Computed values

compound, space group, functional, result
WMo5Rh6, Cmmm, r2SCAN meta-GGA, maximum ρλ over the transport axes 8.38 ×10⁻¹⁶ Ω m²
Cu2 Pd1 Sc3, P-3m1, r2SCAN meta-GGA, ΔHf -0.48 eV atom⁻¹
La4 Sn1 Te3, I4/mmm, r²SCAN+rVV10, intensity reflection coefficient at 450 nm 27 %; intensity reflection coefficient at 550 nm 32 %; intensity reflection coefficient at 633 nm 34 %; intensity reflection coefficient at 650 nm 34 %
La3 N6 V2, I4/mmm, r2SCAN meta-GGA, "real part of the relative permittivity at 633 nm 10; optical dielectric constant (imaginary part, 633 nm) 8.4"
ScAu3Al2, P63/mmc, r2SCAN meta-GGA, Fermi-level DOS projected onto Sc 3d orbitals (per eV per Sc atom) 0.62; Fermi-level DOS projected onto Au 5d orbitals (per eV per Au atom) 0.059; Fermi-level DOS projected onto Al 3p orbitals (per eV per Al atom) 0.25
Ba2 La1 Mn1 Se5, Cmc2₁, r²SCAN+rVV10, pressure coefficient of the band gap dE_g/dP 10.7 meV/GPa; theoretical change in band gap per unit volumetric strain -0.42 eV; theoretical logarithmic volume derivative of the minimum direct bandgap -0.31 eV; d ln M/d ln V -0.02; bulk modulus −V(∂P/∂V) 38.6 GPa
C1 O1 S2 Y4, P2/m, r2SCAN meta-GGA, "ε″ (interband, 3 eV) 3.5; ε″ (interband, 5 eV) 4.1"
Ag8BiSe6, R-3, r2SCAN meta-GGA, atomic volume 23.3 Å³ per atom
Cl6 Rb1 Ta1, C2/c, r²SCAN+rVV10, me* 3.10 mₑ
Ir1 Ni1 Pt1 Rh1, P4mm, HSE06 hybrid DFT, theoretical band-gap energy 0.00 eV
La2Cu2SnSi, P-6m2, r2SCAN meta-GGA, optical absorption per unit volume of a small spherical particle in water between 400 and 700 nm 16 μm²/μm³; optical absorption per unit volume of a small spherical particle in water between 700 and 1350 nm 6.0 μm²/μm³
Au1 Pd4 Pt4, I4/mmm, r2SCAN meta-GGA, intensity reflection coefficient at 450 nm 66 %; intensity reflection coefficient at 550 nm 70 %; intensity reflection coefficient at 633 nm 74 %; intensity reflection coefficient at 650 nm 74 %
Sr3In5, Cmcm, r2SCAN meta-GGA, bare plasma frequency ωpl 2.51 eV; root-mean-square Fermi velocity 5.15 ×10⁵ m/s; λ × ρ0 41.6 ×10⁻¹⁶ Ω m²; smallest principal plasma frequency 1.81 eV; largest principal plasma frequency 3.36 eV; resistivity–mean free path product along the best axis 23.2 ×10⁻¹⁶ Ω m²
Ag3 As2 Fe1 O8, C2/m, HSE06 hybrid DFT, largest magnitude of the magnetisation integrated over one Fe-centred atomic sphere 4.10 Bohr magnetons
Nb3 S1 Te1, P2₁/m, r2SCAN meta-GGA, density of states at the Fermi level with spin-orbit coupling 0.57 per eV per atom
Fr3KCd2F9, P-3m1, r2SCAN meta-GGA, DOS at EF 0.28 per eV per atom
Ta3Mo2Ir, Cmmm, r2SCAN meta-GGA, DOS at EF 0.36 per eV per atom
Sr3PdSn3Bi2, P-62m, r²SCAN+rVV10, optical absorption per unit volume of a small spherical particle in water between 400 and 700 nm 15 μm²/μm³; optical absorption per unit volume of a small spherical particle in water between 700 and 1350 nm 9.7 μm²/μm³
Br4 Cs1 Ti1, C2/c, r²SCAN+U+rVV10 shifted to the HSE06 gap, direct absorption onset at α = 1 μm⁻¹ 3.14 eV; theoretical absorption threshold measured from the band-gap energy 0.20 eV; direct absorption onset at α = 10 μm⁻¹ 3.82 eV; direct optical absorption coefficient α at λ = 589 nm 0.00 per μm; theoretical maximum power conversion efficiency of a 0.5 μm thick solar cell from direct absorption 3.0 %
Mo2 Np1 O6, P4₂/mnm, r²SCAN+U, Vzz at the Mo nucleus -5.80 ×10²¹ V/m²; quadrupole asymmetry parameter for molybdenum 0.85; Mo quadrupolar coupling magnitude 3.08 MHz; maximum molybdenum nuclear quadrupole resonance (NQR) frequency 0.836 MHz
Mn1 S4 Zr1, P2/m, r²SCAN+rVV10, Zr quadrupolar coupling magnitude 10.1 MHz; maximum zirconium nuclear quadrupole resonance (NQR) frequency 2.98 MHz
In4 Mg7 Sn1, P-3m1, r2SCAN meta-GGA, "ε″ (interband, 0.5 eV) 124; ε″ (interband, 0.75 eV) 35; ε″ (interband, 1 eV) 33; ε″ (interband, 1.25 eV) 50; ε″ (interband, 1.5 eV) 39; ε″ (interband, 2 eV) 17"
Hg1 Re1 Ti2, P4/mmm, r2SCAN meta-GGA, mean net atomic charge of Ti from Bader analysis 1.35 e; mean net atomic charge of Re from Bader analysis -1.62 e; mean net atomic charge of Hg from Bader analysis -1.09 e
NiIr3Ga4, I4/mmm, r2SCAN meta-GGA, unscreened Drude plasma energy 5.72 eV; smallest eigenvalue of the unscreened plasma frequency tensor 4.82 eV; lowest plasmon energy 20.41 eV; −Re(ε)/Im(ε) at a wavelength of 633 nm 0.06; solar absorptance of an opaque sample 41 %; daylight transmission at 10 nm thickness 28 %
Bi4 Li1 Nb3 Rh4, I-42m, HSE06 hybrid DFT, theoretical band-gap energy 0.96 eV
Li1 S3 Ta1, C2/m, r²SCAN shifted to the HSE06 gap, refractive index n for 589 nm light polarised normal to (001) 3.38; refractive index for 589 nm light polarised parallel to the a-axis 4.15; index of refraction along b at a wavelength of 589 nm 4.35
Au4 Sn1 Sr1, F-43m, r2SCAN meta-GGA, average volume of strontium atoms by Bader partitioning 17.3 Å^3; average volume of gold atoms by Bader partitioning 21.5 Å^3; average volume of tin atoms by Bader partitioning 25.6 Å^3
Ca2Ir2Zn, C2/c, r2SCAN meta-GGA, volume magnetization μ0M 0.068 T; P(EF) 5 %
Cr3 Ga1 Ta2, R-3m, r2SCAN meta-GGA, Cr–Cr nearest-neighbor distance 2.41 Å; dNN(Cr–Ga) 2.50 Å; dNN(Ta–Ga) 2.84 Å
Bi3 Fe3 O12 Sr1 Ti1, R3, HSE06 hybrid DFT, largest magnitude of the magnetisation integrated over one Fe-centred atomic sphere 4.00 Bohr magnetons; largest magnitude of the magnetisation integrated over one O-centred atomic sphere 0.12 Bohr magnetons
S1 Se2, C2, r²SCAN+rVV10 shifted to the HSE06 gap, refractive index n (λ → ∞) 2.84; high-frequency dielectric constant 8.06; refractive index n (λ = 589 nm) 3.29; long-wavelength Δn 0.674; double refraction for 589 nm light 0.826; direct absorption onset at α = 1 μm⁻¹ 2.26 eV
calcium copper selenite (CaCu(SeO₃)₂), C2/c, r2SCAN meta-GGA, ΔE_hull 4 meV/atom; E_coh per atom 4.22 eV atom⁻¹; calculated density 4.19 g cm⁻³